DFT results

According to GGA-PBE, ZrNiSi2 [No. 123] (with the lattice vectors of TiNiSi2) has an electronic density of states near the Fermi level (within about 0.2 eV) of 0.400 states/eV per atom and a maximum atom-resolved spin moment of 0.000 μB.
At the GGA-PBE level, CoVO4 [No. 65] (under biaxial strain of +2% in the (100) plane) shows an electronic density of states near the Fermi level (within about 0.2 eV) of 0.556 states/eV per atom and a direction-averaged in-plane stress σ_ip (positive for tension) of 10.06 GPa.
According to GGA-PBEsol, Ag2NiSn [No. 25] has an electronic density of states near the Fermi level (within about 0.2 eV) of 0.482 states/eV per atom.
At the DFT-LDA level, B2 PdIn (under uniaxial strain of -3% in the [110] direction) shows an electronic density of states near the Fermi level (within about 0.2 eV) of 0.353 states/eV per atom and a mean Fermi velocity ⟨v_F⟩ of 10.20 10⁵ m/s.
At the GGA-PBE level, RuNi2Cd [Fm-3m] shows an electronic density of states near the Fermi level (within about 0.2 eV) of 1.370 states/eV per atom, a mean Fermi velocity ⟨v_F⟩ of 1.724 10⁵ m/s, a spin polarization near the Fermi level of -56.87 % and a maximum atom-resolved spin moment of 1.311 μB.
According to GGA-PBE, BiRuO3 [R3c] (+1.6% biaxial strain in the (0001) plane) has an electronic density of states near the Fermi level (within about 0.2 eV) of 0.706 states/eV per atom, a strain energy per atom of 5.965 meV/atom and a direction-averaged in-plane stress σ_ip (positive for tension) of 5.044 GPa.
At the GGA-PBEsol level, NiCu3Al4 [No. 47] (ε = +3.6% along [100], all other strain components zero) (remark: doubtful: the k-mesh, or the interpolation on it, may be too coarse) shows an electronic density of states near the Fermi level (within about 0.2 eV) of 0.231 states/eV per atom.
At the r²SCAN level, MoCoAl2 [No. 123] (remark: doubtful: the average over energy may be far from the value at the Fermi level itself, and can even change the other way) shows an electronic density of states near the Fermi level (within about 0.2 eV) of 0.530 states/eV per atom.
According to DFT-LDA, TaPtTe4 [No. 10] has an electronic density of states near the Fermi level (within about 0.2 eV) of 0.607 states/eV per atom.
At the r²SCAN level, osbornite (titanium mononitride) shows an electronic density of states near the Fermi level (within about 0.2 eV) of 0.409 states/eV per atom and a mean Fermi velocity ⟨v_F⟩ of 7.288 10⁵ m/s.
At the GGA-PBEsol level, PtCuIr [No. 216] shows an electronic density of states near the Fermi level (within about 0.2 eV) of 1.814 states/eV per atom and a mean Fermi velocity ⟨v_F⟩ of 2.405 10⁵ m/s.
At the revPBE level, MnAu3B2C2 [No. 187] shows an electronic density of states near the Fermi level (within about 0.2 eV) of 0.497 states/eV per atom.